{"compound": "an extra Rh atom in organosilicate glass (SiCOH) with one methyl group to three Si", "system": "charge +1, mean over cells' lowest sites", "method": "r²SCAN", "remark": "the glass is a bond-switching model", "Rh Bader charge [e]": 0.72, "net spin magnetization [μB]": 2}
{"compound": "MoN", "space_group": "Pnma", "system": "Rh on N's site", "method": "r²SCAN", "net Bader charge of rhodium [e]": -0.80, "magnetic moment on the Rh atom [μB]": 0, "relaxation volume [Å^3]": 13.2, "nearest Rh–Mo separation [angstrom]": 2.34, "nearest Rh–N separation [angstrom]": 2.86}
{"compound": "OsAl", "space_group": "Pm-3m", "system": "Rh migration by the vacancy mechanism, on Al's site, paired with a vacancy of Al", "method": "r²SCAN", "QTAIM (Bader) net atomic charge of Rh at the saddle point [e]": -1.29, "local magnetic moment on Rh in the transition state [μB]": 0, "V_rel (saddle point) [Å^3]": 5.0, "minimum Rh-Al distance at the transition state [angstrom]": 2.56, "minimum Rh-Os distance at the transition state [angstrom]": 2.62}
{"compound": "ZrC (zirconium carbide)", "space_group": "Fm3̄m", "system": "Rh_{C} center", "method": "r²SCAN", "net Bader charge of rhodium [e]": -1.48, "magnetic moment on the Rh atom [μB]": 0, "relaxation volume [Å^3]": 14.1, "nearest Rh–Zr separation [angstrom]": 2.52}